Calculated properties

With r²SCAN, we obtain for tetragonal AuIrCa2 (P4/mmm, No. 123) a colour CIELAB (L*) of 83, a colour CIELAB (a*) of 3, a colour CIELAB (b*) of 6 and a colour CIELAB (C*) of 7. Calculations on tetragonal Ga8AgY2 (P4/mmm, No. 123) with r²SCAN yield a reflectance (450 nm) of 70 %, a reflectance (550 nm) of 70 %, a reflectance (633 nm) of 69 % and a reflectance (650 nm) of 68 %. Calculations on hexagonal Ca3Ba3As2P4 (P-62m, No. 189) with r²SCAN+rVV10 yield a distance to the next valence band of 0.00 eV. With r²SCAN, we obtain for cubic SnCoFeV (F-43m, No. 216) a formation energy of 0.01 eV per atom. With r²SCAN+rVV10, we obtain for monoclinic C11H20Cl3NO3 (P21, No. 4) an electrons per atom (filled shells, N 2p) of 3.7, a band centre from the valence band top (filled shells, N 2p) of -6.53 eV, an electrons per atom (filled shells, Cl 3p) of 5.0 and a band centre from the valence band top (filled shells, Cl 3p) of -2.74 eV. Calculations on rhombohedral PuI3 (plutonium(III) iodide) (R-3, No. 148) with r²SCAN+rVV10 shifted to the HSE06 gap yield a refractive index at long wavelengths of 2.01, an electronic permittivity of 4.06, a refractive index at 589 nm of 2.09, a birefringence at long wavelengths of 0.072, a birefringence at 589 nm of 0.104 and an onset of direct absorption at 1 per μm of 2.84 eV. Calculations on hexagonal Sn4Mn6ScGe2 (P6/mmm, No. 191) with r²SCAN yield a shear modulus of 57.3 GPa, a Young's modulus of 136 GPa, a Poisson ratio of 0.19, a density of 7.34 g/cm³, a hydrostatic bulk modulus of 70.0 GPa and a universal anisotropy index of 0.15. With r²SCAN, we obtain for cubic Laves phase Be2Nb an interband ε2 (0.5 eV) of 90, an interband ε2 (0.75 eV) of 76, an interband ε2 (1 eV) of 90, an interband ε2 (1.25 eV) of 32, an interband ε2 (1.5 eV) of 31 and an interband ε2 (2 eV) of 16.